{"compound": "fcc Ag Σ9 (221)[1-10] symmetrical tilt grain boundary with Ga impurity", "system": "one solute atom per 0.76 nm²", "method": "RPBE", "remark": "the same calculation in r2SCAN missed its lab check", "E_seg,min (from a bulk Ag substitutional site, negative if bound) [eV]": -0.15}